Calculated properties

rVV10 predicts that the (0001) face of CoAl$_{3}$ [P6$_{3}$/mmc] (3.7 Å film) has a net moment of 0.16 μB/atom.